First-principles data

formula & case & method & remark & W 4f7/2 core-level binding energy relative to EF (calibrated against one experimental peak) [eV] & tungsten 4f7/2 core-electron binding energy shift (ΔCEBE) from the same level in the substrate [eV] & W 4f7/2 core-level shift excluding final-state screening, relative to the same line of the substrate [eV] & final-state contribution to the W 4f7/2 core-level shift relative to the substrate peak [eV] \\
\hline
W(110) (clean surface) & surface W atom (bonded to 10 W, and to I of the adsorbate; level with the adsorbate-free surface's top heavy atom; one of 4 alike) beside intact adsorbed HfI4, coverage 0.88 × 10¹⁴ cm⁻² & r2SCAN ΔSCF on r2SCAN+rVV10 geometries & its lab check passed, but had no case like this; partly dissociated, with a bond stretched by over 18% & 31.17 & -0.22 & -0.06 & -0.16 \\